Within PBEsol ΔSCF on r²SCAN geometries, a defect pair of Al-site Hf and interstitial H (Hf<sub>Al</sub>–H<sub>i</sub>) in wurtzite AlN (space group P6<sub>3</sub>mc, #186) (charge 0, atom: N with 3 Al at 1.86 to 1.92 Å and 1 Hf at 2.04 Å, 2.0 Å from the defect) (remark: such values missed their lab check) is found to have a N 1s core-level shift relative to the perfect crystal of -0.18 eV.
An N atom (in C10H26MoN3O; bonded to H, C and Mo) of the adsorbed product of the step O-Mo(NtBu)2(NMe2)* + H2O → O-Mo(NtBu)(NHtBu)(NMe2)(OH)* (earlier: Mo(NtBu)2(NMe2)2 binds at O-H and loses NMe2 as HNMe2) on SiO<sub>2</sub>(101) (α-cristobalite, single SiOH: 4.9 nm⁻²) (coverage 0.61 per nm²) was studied in PBEsol ΔSCF on r²SCAN+rVV10 geometries (remark: not checked against measurements; the product may have lower forms), where its core-level N 1s binding-energy shift (relative to N bonded to C and Mo in gaseous Mo(NtBu)2(NMe2)2) equals 1.55 eV.
An N atom (bonded to C and Ta) of intact adsorbed Ta(NtBu)(NEt2)3 on clean NiSi(010) (Pnma setting, b the shortest axis) (coverage 0.44 per nm²) was studied in RPBE ΔSCF on r²SCAN+rVV10 geometries (remark: not checked against measurements; the thin slab distorts; the surface is metastable, as it has a lower form; a charge-transfer final state, so the main line may lie higher), where its core-level N 1s binding-energy shift (relative to N bonded to C and Ta in gaseous Ta(NtBu)(NEt2)3, after adding the adsorbate-free surface's work function) equals 0.28 eV.
An N atom (bonded to 4 Ga at 1.91 to 2.00 Å; 2.4 Å from the defect's centre; 3.2 Å into the GaN from the interface at the N face (000-1) of GaN) at interstitial H (charge -1; 4.6 Å into the GaN from the interface at the N face (000-1) of GaN) in a stack of Si3N4 on the polar faces of GaN was studied in PBEsol ΔSCF on HSE06 geometries (remark: atoms' shifts narrowly missed their lab check; one small model of the interface), where its N 1s core-level shift relative to the mean binding energy inside defect-free GaN equals -0.67 eV, its initial-state term of the N 1s XPS chemical shift, measured from the mean peak position within the GaN layer of the defect-free model equals -0.64 eV and its final-state contribution to the N 1s binding-energy shift relative to the mean line inside defect-free GaN equals -0.03 eV.
An N atom (bonded to 2 Al at 1.80 Å and 1 Ga at 1.85 Å; 0.0 Å from the defect's centre; 1.1 Å into the Al0.25Ga0.75N from the interface at the N face (000-1) of Al0.25Ga0.75N) at an N dangling bond (backed by two Al and one Ga) (charge -1; 1.1 Å into the Al0.25Ga0.75N from the interface at the N face (000-1) of Al0.25Ga0.75N) in a stack of SiO<sub>2</sub>/Al<sub>0.25</sub>Ga<sub>0.75</sub>N structure with polar interfaces was studied in HSE06 ΔSCF (remark: atoms' shifts narrowly missed their lab check; one small model of the interface), where its N 1s core-level shift relative to the mean binding energy inside defect-free Al<sub>0.25</sub>Ga<sub>0.75</sub>N equals -2.07 eV.
Within HSE06 ΔSCF, an N atom (bonded to 2 Si at 1.74 to 1.75 Å and 1 Ga at 1.96 Å; 0.0 Å from the defect's centre; 1.3 Å into the amorphous Si3N4 from the interface at the metal face (0001) of Al0.25Ga0.75N) at an N dangling bond (backed by two Si and one Ga) (charge 0; spin moment 1 μB; 1.3 Å into the amorphous Si3N4 from the interface at the metal face (0001) of Al0.25Ga0.75N) in a stack of Si3N4 on the polar faces of Al0.25Ga0.75N (remark: atoms' shifts narrowly missed their lab check; one small model of the interface; the mean of any spin-split line; the carrier is trapped on other atoms nearby) is found to have a N 1s binding energy shift with respect to the same atom without the defect of -1.80 eV.
Within HSE06 ΔSCF, an N atom (bonded to 1 Si at 1.77 Å and 3 Ga at 1.94 to 2.00 Å; bonded to the added Si; 1.5 Å into the GaN from the interface at the Ga face (0001) of GaN) at a Ga dangling bond (backed by three N) with Si in place of the Ga (charge +1; spin moment 1 μB; 0.8 Å into the GaN from the interface at the Ga face (0001) of GaN) in a stack of SiO2 on the polar faces of GaN (remark: atoms' shifts narrowly missed their lab check; one small model of the interface; the mean of any spin-split line) is found to have a N 1s core-level shift relative to the mean binding energy inside defect-free GaN of 0.66 eV.
Within HSE06 ΔSCF on r²SCAN+rVV10 geometries, an N atom (bonded to 2 C and Si) of intact adsorbed SiH2(NMe2)2 on amorphous HfO<sub>2</sub> surface at a coverage of 6.7 OH per nm² (coverage 0.84 per nm²) (remark: not checked against measurements; one small patch, and a learned potential made the glass) is found to have a core-level N 1s binding-energy shift (relative to N bonded to 2 C and Si in gaseous SiH2(NMe2)2) of -0.61 eV.
A defect pair of O-site C and O-site N (C<sub>O</sub>–N<sub>O</sub>) in monoclinic ZrO<sub>2</sub> (charge +3, on the O site with 3 Zr at 2.05 to 2.16 Å, atom: N with 1 C at 1.18 Å and 3 Zr at 2.37 to 2.80 Å, part of the defect) was studied in HSE06 ΔSCF on r²SCAN geometries (remark: such values missed their lab check), where its ΔE<sub>B</sub>(N 1s) relative to N_O (q = -1) equals 4.91 eV.
An N atom (bonded to O and Co) of intact adsorbed Co(CO)3(NO) on clean Rh(111) (coverage 1.01 per nm²) was studied in PBEsol ΔSCF on r²SCAN+rVV10 geometries (remark: not checked against measurements; at best metastable, as a reacted form is lower), where its N 1s BE shift (adsorbate-free surface WF added, ref. N bound to O and Co in Co(CO)<sub>3</sub>(NO) gas) equals -2.82 eV.
Within HSE06 ΔSCF on r²SCAN geometries, Ti on Si's site next to a vacancy of N in β-Si3N4 (space group P63/m) (charge +3, on the N site with 3 Si at 1.73 Å, atom: N with 2 Si at 1.73 Å and 1 Ti at 1.86 Å, 1.9 Å from the defect) (remark: such values missed their lab check) is found to have a N 1s binding energy shift with respect to the corresponding site in the pristine bulk of 1.05 eV and a N 1s core-level binding energy shift relative to the average over N sites in the perfect crystal of 1.15 eV.
Interstitial Be (Be<sub>i</sub>) in alpha-GaN (charge +2, atom: N with 1 Be at 1.68 Å and 4 Ga at 2.03 to 2.10 Å, 1.7 Å from the defect) was studied in HSE06 ΔSCF on r²SCAN geometries (remark: such values missed their lab check), where its N 1s core-level shift relative to the perfect crystal equals 1.44 eV.
An N atom (in C6H18N3Ti; bonded to 2 C and Ti; one of 2 alike) of the adsorbed product of the step Ti(NMe2)4 → Ti(NMe2)3* + NMe2* on clean (100) surface of silicon with p(2×2) ordering of buckled dimers (coverage 0.85 per nm²) was studied in PBEsol ΔSCF on r²SCAN+rVV10 geometries (remark: not checked against measurements; the product may have lower forms), where its N 1s binding energy minus that of N bonded to 2 C and Ti in gas-phase Ti(NMe2)4 equals 0.60 eV.
Within r²SCAN ΔSCF on HSE06 geometries, an N atom (bonded to 3 Si at 1.71 to 1.73 Å; 3.4 Å from the defect's centre; 1.9 Å into the amorphous Si4O5N2 from the interface) at an N dangling bond (backed by two Si) with added F (charge 0; 5.0 Å into the amorphous Si4O5N2 from the interface) in a stack of Si<sub>4</sub>O<sub>5</sub>N<sub>2</sub>/Si(001) interface (remark: atoms' shifts narrowly missed their lab check; one small model of the interface) is found to have an E<sub>B</sub> − ⟨E<sub>B</sub>⟩ for N 1s (average taken inside the amorphous Si<sub>4</sub>O<sub>5</sub>N<sub>2</sub> without the defect) of 0.05 eV.
Within PBEsol ΔSCF on HSE06 geometries, an N atom (bonded to 3 Si at 1.73 to 1.85 Å; 2.6 Å from the defect's centre; 1.1 Å into the amorphous Si3N4 from the interface) at an O vacancy (charge 0; 0.4 Å into the amorphous SiO2 from the interface) in a stack of Si<sub>3</sub>N<sub>4</sub> capped with SiO<sub>2</sub> (remark: atoms' shifts narrowly missed their lab check; one small model of the interface) is found to have an E<sub>B</sub> − ⟨E<sub>B</sub>⟩ for N 1s (average taken inside the amorphous Si<sub>3</sub>N<sub>4</sub> without the defect) of 0.55 eV, a N 1s binding energy shift due to initial-state effects, relative to the line averaged over the interior of the amorphous Si<sub>3</sub>N<sub>4</sub> before the defect is introduced of 0.60 eV and a screening contribution to the N 1s binding-energy shift with respect to the average inside the a-Si<sub>3</sub>N<sub>4</sub> without the defect of -0.05 eV.
An N atom (bonded to 3 Ga at 1.83 to 1.84 Å; 2.1 Å from the defect's centre; 4.2 Å into the GaN from the interface at the Ga face (0001) of GaN) at a Ga vacancy (charge -3; 3.4 Å into the GaN from the interface at the Ga face (0001) of GaN) in a stack of Al2O3 on GaN(0001) was studied in r²SCAN ΔSCF on HSE06 geometries (remark: atoms' shifts narrowly missed their lab check; one small model of the interface; the glass has partly ordered; includes a wider rearrangement of the stack), where its N 1s binding energy shift with respect to the same atom without the defect equals -2.43 eV.
Within HSE06 ΔSCF on r²SCAN+rVV10 geometries, an N atom (in C9H17N2Zr; bonded to 2 C and Zr) of the adsorbed product of the step O-H* + ZrCp(NMe2)3 → O-Zr(C5H5)(NMe2)2* + HNMe2 on hydroxylated β-Ga2O3(010), with 5.8 terminal OH and 5.8 bridging OH per nm² (coverage 0.73 per nm²) (remark: not checked against measurements; the product may have lower forms) is found to have a N 1s core-level binding-energy shift relative to N bonded to 2 C and Zr in gaseous ZrCp(NMe2)3, averaged over 3 such atoms of -0.33 eV.
Within RPBE ΔSCF on r²SCAN+rVV10 geometries, an N atom (bonded to 2 C and Si, and to Ru of the surface) of intact adsorbed SiH2(NEt2)2 on Ru(0001), with a quarter layer of O in hcp hollows (2×2) (coverage 0.57 per nm²) (remark: not checked against measurements; partly dissociated, with a bond stretched by over 18%; at best metastable, as a reacted form is lower; a bond of the surface opens) is found to have a core-level N 1s binding-energy shift (relative to N bonded to 2 C and Si in gaseous SiH2(NEt2)2, after adding the adsorbate-free surface's work function) of 0.10 eV.
An N atom (in C12H30HfN3; bonded to 2 C and Hf; one of 3 alike) of reacted Hf(NEt2)4 (split into C12H30HfN3 (on O) and C4H10N (on Mo)) on Mo(110) with half a monolayer of O adsorbed at three-fold hollows in a (2×1) pattern (coverage 0.55 per nm²) was studied in PBEsol ΔSCF on r²SCAN+rVV10 geometries (remark: not checked against measurements; other products may be lower), where its core-level N 1s binding-energy shift (relative to N bonded to 2 C and Hf in gaseous Hf(NEt2)4, after adding the adsorbate-free surface's work function) equals 0.05 eV.
An N atom (bonded to H, and to Ti of the surface) of intact adsorbed NH on clean TiN(100) surface (coverage 0.86 per nm²) was studied in r²SCAN ΔSCF on r²SCAN+rVV10 geometries (remark: not checked against measurements; a bond of the surface opens), where its shift in N 1s core ionisation energy (binding energy plus adsorbate-free surface work function) relative to nitrogen attached to 3 H in NH<sub>3</sub> gas equals -6.92 eV, its nitrogen 1s chemical shift (initial-state part, relative to nitrogen bonded to 3 H in NH<sub>3</sub> vapour, after adding the work function of the surface without adsorbates) equals -2.02 eV and its final-state (FS) term of the N 1s CLS (ref. N bound to 3 H in NH<sub>3</sub> gas, adsorbate-free surface WF added) equals -4.90 eV.
Within RPBE ΔSCF on r²SCAN+rVV10 geometries, an N atom (in H3N2; bonded to 2 H and N, and to W of the surface) of the adsorbed product of the step N2H4 → NHNH2* + H* (N2H4 dissociates at a bond to H) on bare W(110) (coverage 0.88 per nm²) (remark: not checked against measurements; the product may have lower forms) is found to have an E<sub>B</sub>(N 1s) + Φ(adsorbate-free surface) − E<sub>B</sub>(N 1s, N bonded to 2 H and N in N<sub>2</sub>H<sub>4</sub> gas) of -0.63 eV.
Within HSE06 ΔSCF, an N atom (bonded to 1 Al at 1.90 Å and 3 Ga at 1.95 to 1.96 Å; 3.2 Å from the defect's centre; 1.0 Å into the Al0.25Ga0.75N from the interface at the Ga face (0001) of GaN) at an N vacancy (charge 0; spin moment 1 μB; 1.0 Å into the Al0.25Ga0.75N from the interface at the Ga face (0001) of GaN) in a stack of coherent epitaxial film of Al<sub>0.25</sub>Ga<sub>0.75</sub>N on the (0001) surface of GaN (remark: atoms' shifts narrowly missed their lab check; one small model of the interface; the alloy is an ordered stand-in; the mean of any spin-split line) is found to have a N 1s binding energy shift with respect to the same atom without the defect of -0.16 eV.
An N atom (in C8H20N2Si; bonded to H, C and Si) of reacted SiH2(NHtBu)2 (split into C8H20N2Si (on Ir) and 2 × H (on Ir)) on bare Ir(111) (coverage 0.63 per nm²) was studied in r²SCAN ΔSCF on r²SCAN+rVV10 geometries (remark: not checked against measurements; other products may be lower), where its core-level N 1s binding-energy shift (relative to N bonded to H, C and Si in gaseous SiH2(NHtBu)2, after adding the adsorbate-free surface's work function) equals -0.31 eV, its initial-state part of the N 1s shift (relative to N bonded to H, C and Si in gaseous SiH2(NHtBu)2, after adding the adsorbate-free surface's work function) equals 1.81 eV and its final-state (screening) part of the N 1s shift (relative to N bonded to H, C and Si in gaseous SiH2(NHtBu)2, after adding the adsorbate-free surface's work function) equals -2.12 eV.
An N atom (in C5H14NOSn; bonded to 2 C and Sn, and to Zn of the surface) of the adsorbed product of the step O-Sn(iPr)(NMe2)2* + H2O → O-Sn(iPr)(NMe2)(OH)* + HNMe2 (earlier: Sn(iPr)(NMe2)3 binds at O-H and loses NMe2 as HNMe2) on hydroxylated wurtzite ZnO(0001) (5.6 bridging OH/nm²) (coverage 0.92 per nm²) was studied in HSE06 ΔSCF on r²SCAN+rVV10 geometries (remark: not checked against measurements; the slab has an unscreened polarization field; the product may have lower forms), where its core-level N 1s binding-energy shift (relative to N bonded to 2 C and Sn in gaseous Sn(iPr)(NMe2)3) equals -1.74 eV.
Within LAK ΔSCF on r²SCAN geometries, an N atom (bonded to 5 Ta at 2.03 to 2.17 Å; 3.2 Å from the defect's centre; 2.7 Å into the electrode from the electrode's outer plane) at interstitial O (3.3 Å into the electrode from the electrode's outer plane) in a stack of TaN(001)/a-SiO<sub>2</sub>/TaN(001) stack with 4.0 extra O atoms per nm² (remark: atoms' shifts narrowly missed their lab check; one small model of the interface; includes a wider rearrangement of the stack) is found to have a N 1s binding energy shift with respect to the same atom without the defect of -1.43 eV.
Within HSE06 ΔSCF, an N atom (bonded to 3 Si at 1.77 to 1.82 Å; 2.9 Å from the defect's centre; 0.9 Å into the 4H-SiC from the interface at the C face (000-1) of 4H-SiC) at interstitial H (charge -1; 0.2 Å into the amorphous SiO2 from the interface at the C face (000-1) of 4H-SiC) in a stack of nitrided SiO2 on the polar faces of 4H-SiC (remark: atoms' shifts narrowly missed their lab check; one small model of the interface; atoms move off their sites) is found to have a N 1s binding energy shift with respect to the same atom without the defect of -0.45 eV.
A defect pair of O-site N and Hf-site W (N<sub>O</sub>–W<sub>Hf</sub>) in ordered Hf<sub>0.5</sub>Zr<sub>0.5</sub>O<sub>2</sub> (space group Pc, #7) (polar orthorhombic phase, Hf and Zr in alternate (001) planes, charge +3, on the O site with 2 Hf at 2.04 to 2.13 Å and 1 Zr at 2.17 Å, atom: N with 1 O at 1.47 Å, 1 W at 1.86 Å and 1 Zr at 2.31 Å, part of the defect) was studied in HSE06 ΔSCF on r²SCAN geometries (remark: such values missed their lab check), where its ΔE<sub>B</sub>(N 1s) relative to N_O (q = -1) equals 4.20 eV.